Simulation summary

ordered Hf0.5Zr0.5O2 [Pc], Sr–W defect pair (Sr_Hf–W_Hf), polar orthorhombic phase, Hf and Zr in alternate (001) planes, charge +1, spin 1/2, about C1 symmetry, nucleus: O with 1 O at 2.08 Å, 2 Zr at 2.20 to 2.33 Å and 2 Hf at 2.21 to 2.24 Å, 2.08 Å from the atom with the most spin by DD-PBE0 on HSE06 geometries (remark: this charge is never the stable one) → Fermi contact hyperfine coupling a_iso of ¹⁷O -69.5 MHz, ¹⁷O anisotropic HFCC A_aniso (A∥ = A_iso + 2A_aniso) -58.8 MHz, eQV_zz/h at the ¹⁷O nucleus -5.40 MHz, atomic spin population (Voronoi partitioning) 0.357 electrons
TiSi2 [Cmcm], vacancy-assisted vanadium migration, on the Ti site, paired with a V_Ti, axes a < c < b by DFT-r2SCAN → vanadium Bader net charge in the minimum-energy state 0.91 e, magnetic moment of the vanadium atom in the minimum-energy configuration 0 Bohr magnetons, relaxation volume in the lowest-energy state -9.1 Å^3, shortest V-Si distance in the lowest-energy state 2.51 Å
interstitial Y in amorphous Ta50Si20N30, largest-void insertion with ionic relaxation, mean of the per-site values by RPBE on r²SCAN geometries (remark: the same calculation in r2SCAN missed its lab check; a learned potential made the glass; other atoms move most in some hops; some hops don't start from their lowest state; single hops understate the barrier to diffusion) → migration barrier of the lowest-energy single hop, relative to its starting site 2.08 eV
MnCl2 surface with (10-14) orientation, reaction Mn* + 2 Cl* + THF(g) → Mn vacancy + MnCl2(THF)(g) at a top Mn atom (originally bonded to 5 Cl), lateral cell area of 1.58 nm² by RPBE//r²SCAN+rVV10 (remark: not checked against measurements) → net reaction energy per atom removed 0.48 eV
gas-phase ion-pair formation e⁻ + NiCpF → NiCp⁺ + F⁻ + e⁻ by CCSD(T)//ωB97X-D3(BJ) (remark: not checked against measurements) → thermodynamic energy threshold E_thr at 0 K 8.82 eV
an O vacancy with 2 N in place of 2 O beside it near the interface of amorphous SiO2 on amorphous InGaZnO4 (model 2), 6.6 Å into the amorphous InGaZnO4 from interface 1 by DFT-HSE06 (remark: one site in one model; involves a charge at which two N have bonded as N2 or its anion) → net spin moment of the cell at charge +5 1 Bohr magnetons, largest Hirshfeld-projected spin on any one atom, an N atom, charge state +5 0.40 Bohr magnetons
pristine Ru(0001), band of the rock of CH3 bonded to three Ru (mixed with the torsion of CH3 bonded to three Ru; the higher in wavenumber of 2 such; one mode per cell) at the reacting site after the step SiMe3* → SiMe2* + Me* (earlier: SiMe3(NMe2) dissociates at its bond to NMe2), lateral cell size 1.0 nm² by rev-vdW-DF2 (remark: such values missed their lab check in r2SCAN+rVV10; the product may have lower forms) → ν̃_harm 475 1/cm
ZnO (P63mc) with Mn on 1.39% of the Zn sites (5.9×10²⁰ cm⁻³), periodic array of neutral dopants, at the undoped r2SCAN lattice, no spin-orbit coupling by DFT-r2SCAN (remark: not checked against measurements) → calculated average energy above EV of the second-lowest majority-spin defect band in the gap 0.84 eV, calculated E − EV at the bottom of the second-lowest majority-spin in-gap impurity band 0.81 eV, calculated top of the second-lowest in-gap impurity band (majority spin) vs. VBM 0.86 eV, filling of the second-lowest majority-spin dopant-induced band in the gap 100 %, Mn site projection of the second-lowest spin-majority in-gap defect band 66 %, share of the second-lowest majority-spin intragap impurity band carried by the host atoms adjacent to the Mn dopant 22 %
2H-AlN, B–Zr defect pair (B_Al–Zr_Al), charge 0, spin 1/2, about C1 symmetry, nucleus: Al with 4 N at 1.87 to 1.91 Å, 3.03 Å from the atom with the most spin by r²SCAN on HSE06 geometries (remark: the isotropic part lacks core polarization) → a_iso(²⁷Al) 39.8 MHz, b(²⁷Al) = (A∥ − A_iso)/2 0.48 MHz
a-InGaO (In:Ga = 1:1), O atom (bonded to 1 In and 2 Ga; 3.07 Å from the defect) at an O vacancy (charge +2; the missing O was bonded to 2 In and 1 Ga; nearest metals In at 1.9 Å, In at 2.3 Å, Ga at 2.6 Å, Ga at 3.1 Å and In at 3.2 Å) by DFT-r2SCAN (remark: not checked against measurements; a learned potential made the glass; without the cell's charged background, about 0.2 eV higher per unit of positive charge; with the core hole its sign may differ) → O 1s binding energy shift in the initial-state approximation, relative to the O mean in the pristine film 0.14 eV, O 1s binding energy shift without final-state effects, relative to the same atom in the absence of the defect 0.02 eV
amorphous In-Ga-Zn oxide (In:Ga:Zn = 2:1:3), Zn atom (bonded to 4 O; to 5 O without the defect; 3.30 Å from the defect) at an O vacancy (charge 0; the missing O was bonded to 1 In and 2 Zn; nearest metals Zn at 1.2 Å, In at 1.8 Å, Zn at 2.5 Å, Zn at 3.3 Å and Zn at 3.3 Å) by DFT-r2SCAN (remark: such values missed their lab check; a learned potential made the glass) → ⁶⁷Zn quadrupole coupling C_Q (eQV_zz/h) 14.6 MHz, ηQ 0.71
bare monoclinic ZrO2(-111) substrate, ordered monolayer of the thiol C7H8S (R-SH → RS* + H*, R = benzyl, H* on a surface anion), 4.51 molecules per square nanometre, with 2 in the computational cell by optB88-vdW on rev-vdW-DF2 geometries (remark: not checked against measurements; protons moved, so the layer isn't quite the equation's product) → ΔE_rxn per molecule (vs uncoated surface + gas, negative if favourable) -1.69 eV
diffusion of the pair of substitutional Zn and a vacancy on Al sites along the Σ3 (112)[1-10] symmetric tilt grain boundary in L12 Al3Sc by RPBE (remark: not checked against measurements) → E_seg relative to the same defect in bulk Al3Sc (negative = bound) -0.22 eV
Zn diffusion along the coincidence interface of Cu(111) with β-Si3N4(0001), coincidence-site match of 9:1 surface cells, θ = 0°, Si3N4 strain -0.3%, -0.3% by DFT-r2SCAN (remark: this method missed its lab check; an idealized interface) → substitutional Zn energy relative to the most stable Zn site there 0.00 eV, energy of the Zn_Cu–v_Cu pair above the most favourable Zn configuration there 0.71 eV, ΔE_int for Zn (interstitial or interstitialcy, relative to the most stable Zn state there) 0.58 eV
zinc blende ZnTe, Al on the Zn site (Al_Zn), q = +1, defect density 1×10²⁰ cm⁻³, RTA at 300 K, without phonon-carrier scattering by r²SCAN + T-matrix and Boltzmann transport (remark: this method missed its lab check on dopants that give free carriers; the defect's scattering is probably a little low) → cut-off frequency below which phonon modes account for 50% of the lattice heat conduction 0.96 THz, MFP at the 50% point of the phonon thermal conductivity accumulation function 430 nm
a shorted capacitor of polar (Pca21) Hf0.5Zr0.5O2 (001) between Ti-ended TiN(111) electrodes, 8 cation planes thick, ordered alloy, rock-salt TiN strained to fit the film, abrupt single-domain model, polarization counted from cubic fluorite, with Sc in place of all the outermost cations and 1/2 O removed for each outermost cation at its top interface, polarized away from the top interface by PBEsol on r²SCAN+rVV10 geometries (remark: not checked against measurements; the film became distorted at an interface; the reference film became distorted at an interface) → Δ(E_CBM − EF) at the top interface relative to the stoichiometric termination 0.98 eV